First-principles data

According to HSE06, Y7ScO12 (C2/c) has a calculated minimum direct energy gap of 5.54 eV and a calculated band gap with SOC of 5.54 eV.
According to r2SCAN, YAgO2 (P63/mmc) has a calculated density of 5.76 g cm⁻³, an energy relative to competing phases of -6 meV atom⁻¹ and an energy of cohesion of 5.65 eV atom⁻¹.